| Compound | Space group | Method | Result |
|---|---|---|---|
| MnFe₃Pt₁₂ | P4/mmm | DFT-r2SCAN | plasma frequency 4.30 eV; rms Fermi velocity 3.64 ×10⁵ m/s; resistivity times mean free path 10.5 ×10⁻¹⁶ Ω m²; lowest plasma frequency 3.66 eV; highest plasma frequency 4.59 eV; resistivity times mean free path along best axis 9.34 ×10⁻¹⁶ Ω m² |
| LaHf₄N₆ | Cmcm | DFT-r2SCAN | daylight through a 10 nm film 85 %; width of hyperbolic range 0.52 eV; mean interband ε2 from 800 to 2500 nm 9.3 |
| Na₂CeUSe₄ | P2/m | DFT-HSE06 | calculated band gap 1.17 eV |
| CaCuIn | Pnma | DFT-r2SCAN | states at the Fermi level 0.37 per eV per atom |
| CsBiSeS | R3m | r2SCAN+rVV10 | calculated least direct gap 1.88 eV; calculated band gap with spin-orbit coupling 0.96 eV |
| Ba₅(BO₃)₃F | Pnma | r2SCAN shifted to the HSE06 gap | refractive index at long wavelengths 1.73; electronic permittivity 2.98; refractive index at 589 nm 1.75; birefringence at long wavelengths 0.017; birefringence at 589 nm 0.018; Abbe number 55 |
| DyAsTe | Pnma | DFT-r2SCAN | nearest neighbours (As–As) 2.61 Å; nearest neighbours (Dy–As) 2.99 Å; nearest neighbours (Dy–Te) 3.11 Å |
| Rb₄SrCl₆ | R3̄c | r2SCAN+rVV10 | electron density of states mass 0.44 m_e; effective density of conduction states at 300 K 7.3e+18 per cm³; distance to the next conduction band 1.19 eV; hole mass 19 m_e; hole density of states mass 21 m_e; effective density of valence states at 300 K 2.5e+21 per cm³ |